Simulation summary

Hg4GeS6 in Cc by r2SCAN+rVV10 → distance to the next valence band 0.01 eV
Ca2PaNpO8 in P2/m by r2SCAN → distance to the next valence band 0.11 eV
SrIn2SnO6 in R3 by r2SCAN → distance to the next valence band 0.06 eV
CsLuF4 in Cmcm by r2SCAN → distance to the next valence band 0.00 eV
CsNa2Tl3Cl6 in C2/m by r2SCAN+rVV10 → distance to the next valence band 0.46 eV
Hg3(AsO4)2 in P21/c by r2SCAN → distance to the next valence band 0.00 eV
LaCO in C2/m by r2SCAN → distance to the next valence band 0.33 eV
UO2(HSO4)2 in P21/c by r2SCAN → distance to the next valence band 0.00 eV